{"compound": "PbNaCs2Br2Cl4", "space_group": "I4/mmm, #139", "method": "r2SCAN", "volume [Å³ per atom]": 33.6}
{"compound": "AgLiF4", "space_group": "C2/c, #15", "method": "HSE06", "computed least direct gap [eV]": 3.83, "density [g/cm³]": 4.12, "energy above competing phases [meV/atom]": -56}
{"compound": "Pt2CaSi2", "space_group": "I4/mmm, #139", "method": "r2SCAN", "width of the hyperbolic range of photon energy [eV]": 0.00, "lightness L*": 80, "least plasma energy over polarisations [eV]": 4.92}
{"compound": "LiLaSn2", "space_group": "Cmcm", "method": "r2SCAN", "width of the hyperbolic range of photon energy [eV]": 0.00, "chroma C*": 3, "lightness L*": 75, "redness a*": 2, "yellowness b*": -2, "least plasma energy over polarisations [eV]": 1.70}
{"compound": "Ta2SrBa3O9", "space_group": "P63/m, #176", "method": "r2SCAN+rVV10", "density [g/cm³]": 6.83, "energy above competing phases [meV/atom]": 8, "cohesive energy [eV/atom]": 6.72}
{"compound": "ScCdRbTe3", "space_group": "R3m, #160", "method": "HSE06", "computed least direct gap [eV]": 2.18}
{"compound": "TiMg3N3F", "space_group": "R3m, #160", "system": "temperature: 300", "method": "r2SCAN", "share of the heat-carrying phonons' scattering that is by four-phonon collisions at 300 K by the Boltzmann equation in r2SCAN [%]": 7, "free path beyond which half of the heat is carried at 300 K by the Boltzmann equation in r2SCAN [nm]": 31.9}
{"compound": "Th2AsS", "space_group": "R-3m, #166", "method": "r2SCAN", "resistivity at 300 K [μΩ cm]": 20.5}
{"compound": "BeCo4MgSi2", "space_group": "P4/mmm, #123", "method": "r2SCAN", "computed band gap [eV]": 0.00}
{"compound": "WZn3N4", "space_group": "P-43m, #215", "method": "r2SCAN", "mean electron effective mass [electron masses]": 0.92}
{"compound": "AuNaSe", "space_group": "Pnma, #62", "method": "r2SCAN+rVV10", "volume [Å³ per atom]": 23.9}
{"compound": "VNi2S4", "space_group": "I-42m, #121", "method": "PBEsol", "volume [Å³ per atom]": 19.2}
{"compound": "Pt2PdLiB", "space_group": "P-62m, #189", "method": "r2SCAN+rVV10", "spin polarisation of the current, negative for the minority spin [%]": 0.0, "root-mean-square Fermi velocity [10⁵ m/s]": 6.72, "lowest plasma frequency of any direction [eV]": 3.63, "resistivity times mean free path [10⁻¹⁶ Ω m²]": 13.5, "resistivity times mean free path, along the best axis [10⁻¹⁶ Ω m²]": 6.8, "resistivity times mean free path, along the worst axis [10⁻¹⁶ Ω m²]": 26.6}
{"compound": "PtRb2H6", "space_group": "Fm-3m, #225", "method": "r2SCAN", "formation energy [eV per atom]": -0.47}
{"compound": "BiLuRa2O6", "space_group": "Fm-3m, #225", "method": "HSE06", "net magnetic moment [μB per atom]": 0.00}
{"compound": "KAs4O6Br", "space_group": "P6/mmm", "method": "rev-vdW-DF2", "density [g/cm³]": 3.94, "energy above competing phases [meV/atom]": -30}